amorphous ZrO2, Pt on Zr's site, mean over sites; HSE06 (remark: this method missed its lab check; a learned potential made the glass); vertical transition level (-1 → 0) relative to the valence band maximum 0.90 eV; vertical charge transition level below the CBM, charge -1 to 0 4.31 eV; vertical transition level (-1 → -2) relative to the valence band maximum 3.94 eV; vertical charge transition level below the CBM, charge -1 to -2 1.27 eV; vertical transition level (-2 → -1) relative to the valence band maximum 1.23 eV; vertical charge transition level below the CBM, charge -2 to -1 3.98 eV
O₆₆.₆₇Ti₃₃.₃₃ glass, C at the O position (CO), averaged over sites; HSE06 (remark: this method missed its lab check; a learned potential made the glass; only 2 of 6 sites gave a value); vertical transition level (-1 → 0) relative to the valence band maximum 1.43 eV; vertical charge transition level below the CBM, charge -1 to 0 2.77 eV; vertical transition level (-1 → -2) relative to the valence band maximum 3.72 eV; vertical charge transition level below the CBM, charge -1 to -2 0.49 eV